DFT results

CuAu-ordered CuInTe$_2$ in P-4m2, No. 115; MS-B86bl (remark: doubtful: it includes the strain energy of another functional's geometry); energy per atom referenced to the I-42d structure 4.38 meV atom⁻¹